Computed values

When Hf on Ru's site at the basal ⟨a⟩ edge dislocation in Ru [P63/mmc] (Burgers vector 1/3⟨11-20⟩, line along ⟨1-100⟩, glide plane (0001), one defect per 9.3 Å of line) is calculated with PBEsol, the d$_{NN}$(Hf) in the bulk is 2.69 Å and the Lowdin charge of Hf, bulk is -0.04 e.
When an In atom (neighbours O at 2.10, 2.14, 2.18, 2.20, 2.22 and 2.28 Å; nearest metal Ga at 2.86 Å; 4.01 Å from the defect) at an O vacancy (charge +1; the missing O was bonded to 2 In and 1 Ga; nearest metals In at 2.4 Å, In at 2.5 Å, Ga at 3.1 Å, Ga at 3.1 Å and In at 3.5 Å) in low-density amorphous InGaZnO$_4$ (5.24 g/cm³) is calculated with HSE06 on r²SCAN geometries (remark: not checked against measurements; a learned potential made the glass; this method's Ga and In couplings were 30 to 70% too small in two measured radicals; the isotropic part lacks core polarization; this form is never the stable one in HSE06), the isotropic hyperfine constant A$_{iso}$ of ¹¹⁵In is 139 MHz, the smallest-magnitude principal value of the ¹¹⁵In hyperfine tensor is 135 MHz, the ¹¹⁵In A-tensor principal value (middle by absolute value) is 136 MHz and the strongest principal hyperfine coupling to the indium-115 nucleus is 146 MHz.
When dichlorobis(cyclopentadienyl)hafnium adsorbed on a full inhibitor layer of (dimethylamino)trimethylsilane (bound by SiMe3(NMe2) + H* → SiC3H9* + C2H7N; 2.8 per nm²), less one molecule per cell, on amorphous SiO$_2$ with 4.1 OH/nm² (1.45 nm² cell, gas at 10 Pa) is calculated with transition-state theory on rev-vdW-DF2//r²SCAN+rVV10 (remark: not checked against measurements; one patch of a glass that a learned potential made; the slab has a lower form; with estimated vibrations), the log10 θ$_{eq}$ of the intact molecule at 250 °C, neglecting reactions is -7.4.
When Mn impurity at the bcc Mo Σ5 (310)[001] symmetric tilt GB (substituting for Mo, 3.19 solute atoms per nm²) is calculated with LDA + Landauer transport (remark: the same calculation in r2SCAN missed its lab check on pure metals' clean boundaries; the functionals differ widely on the added resistance; what a magnetic solute adds depends strongly on the functional; the functionals differ on the solute's moment; may not be converged), the impurity-induced excess boundary resistance (resistance × area) is 0.048 fΩ m², the areal resistance is 0.678 fΩ m², the mean electron reflectivity is 46.5 % and the Landauer conductance per unit area is 0.6858 ×10¹⁵ S/m².
When EtOH adsorbed on hydroxylated monoclinic ZrO2(-111), with 4.5 bridging OH per nm² (coverage 0.75 per nm², intact) is calculated with RPBE-D3//r²SCAN+rVV10 (remark: not checked against measurements; a bond of the surface opens), the ΔE$_{ads}$ (negative means binding) is -1.15 eV.
We ran r2SCAN on a Ga atom (bonded to 5 O; 3.80 Å from the defect) at interstitial H (charge -1; as H on metal; nearest metals In at 2.1 Å, In at 2.2 Å, In at 2.2 Å, In at 2.9 Å and Zn at 2.9 Å) in amorphous 5:1:6 indium-gallium-zinc oxide (remark: such values missed their lab check; a learned potential made the glass; usually not the lowest form at this charge; the sign means little, as η is near 1) and found that its nuclear quadrupole coupling constant C_Q of ⁷¹Ga is 13.0 MHz and its EFG asymmetry parameter η is 0.95.
We ran r²SCAN+rVV10 on HfO$_2$ in the polar orthorhombic Pca2_1 phase (clamped to the polar phase's (101) plane at +1% biaxial strain, in its own lowest orientation) (remark: not checked against measurements) and found that its total energy relative to the ferroelectric orthorhombic (Pca2_1) film is -0.4 meV per formula unit.
When the aqueous conversion of [Y(C5H7O2)(H2O)6]²⁺ (dodecahedral, singlet, ligand bound by 2 carbonyl O) to [Y(C5H7O2)(H2O)7]²⁺ (capped square antiprismatic, singlet, ligand bound by 2 carbonyl O) (balanced by liquid water; ligand, in any protonation state: acetylacetonate) is calculated with ωB97M-V/SMD//B3LYP-D4 with 12 explicit outer waters and a learned potential's vibrations (remark: not checked against measurements; unsure by about 10 kJ/mol), the standard ΔG at 25 °C is 10.0 kJ/mol.
We ran r2SCAN on Ta on Al's site in alpha-Al2O3 [R-3c] (charge +2) and found that its Ta self-force constant along the softest principal axis is 35.2 eV/Å², its on-site IFC of Ta (intermediate axis) is 42.0 eV/Å² and its on-site force constant of Ta along the stiffest direction is 42.0 eV/Å².
We ran r²SCAN-D4//ωB97X-D3(BJ) on the gas-phase dissociative electron attachment e⁻ + LaMe2(OH) → LaMe(OH) + CH3⁻ (remark: not checked against measurements) and found that its thermochemical threshold at 0 K is 2.51 eV.
When a shorted capacitor of wurtzite Zn0.67Mg0.33O (0001) between N-ended TaN(111) electrodes (8 cation planes thick, ordered alloy with zigzag chains of the rarer cation, rock-salt TaN strained to fit the film, abrupt single-domain model) is calculated with r²SCAN+rVV10 (remark: not checked against measurements; an electrode reconstructed), the out-of-plane lattice strain in the center of the film relative to bulk under the same in-plane strain is 0.1 %.
When the reaction N-H* + SiH3(nBu) → N-SiH2(nBu)* + H2 (SiH3(nBu) = butylsilane) on amorphous Si$_3$N$_4$ with 4.3 NH$_2$ and 4.3 NH per 100 Å² of surface (1.16 nm² cell) is calculated with rev-vdW-DF2//r²SCAN+rVV10 (remark: not checked against measurements; its edge-sharing tetrahedra may be unusually reactive; one patch of a glass that a learned potential made; the slab has a lower form), the ΔE, separated reactants → adsorbed products is -0.88 eV, the reaction energy between isolated reactants and isolated products is -0.82 eV and the desorption energy of the gaseous by-product is 0.06 eV.
We ran HISS + one-dimensional multiphonon theory with HSE06 coupling on the Va$_\text{C}$–Cl$_\text{C}$ pair in 4H-carborundum (on the quasi-cubic site of C and the quasi-cubic site of C, net spin 0 μB at charge +3 and 1 μB at charge +2, in a metastable form at charge +3) (remark: from an extrapolated curve; other routes probably dominate; such values missed their lab check badly, and real capture can be far faster) and found that its direct multiphonon electron capture cross-section at 300 K, charge state +3 is 4.2e-23 cm².
When the gas-phase dissociative electron attachment e⁻ + AuMe(C2H4) → Au(C2H4) + CH3⁻ is calculated with B2GP-PLYP-D3(BJ)//ωB97X-D3(BJ) (remark: not checked against measurements), the thermochemical threshold at 0 K is 3.35 eV.
We ran CCSD(T)//ωB97X-D3(BJ) on the gas-phase dissociative ionization e⁻ + IF3 → IF2⁺ + F + 2 e⁻ (remark: not checked against measurements) and found that its thermochemical threshold at 0 K is 12.84 eV.
When the etch step (*Si)2(*SiH)Si(NH2) + HF(g) + H2O(g) → (*Si)2(*SiH)SiF + H2O(g) + NH3(g) (HF replacing NH2, with H2O as the proton's relay) on Si(100)-(2×1) surface with one NH$_2$ and one H per dimer (all NH$_2$ on the same side of the dimer row) (1.18 nm² cell) is calculated with rev-vdW-DF2//r²SCAN+rVV10 (remark: not checked against measurements), the E$_{coads}$ (both molecules before reaction, negative when bound) is -1.37 eV, the ΔE$_{rxn}$ with reactants and products at infinite separation is -0.79 eV, the energy change on forming the adsorbed products from the separated reactants is -1.49 eV and the desorption energy E$_{des}$ of both gas-phase products is 0.71 eV.